| Formula | Symmetry | Case | Theory | Local magnetic moment on W [Bohr magnetons] |
|---|---|---|---|---|
| copper | Fm$\bar{3}$m | W solute atom at the (100) surface, unreconstructed, with the step along [011], on the vicinal (9 -1 1) surface with terraces 11.4 Å wide, one W per 7.6 Å of step, with W attached to the step as an adatom | PBEsol | 1.6 |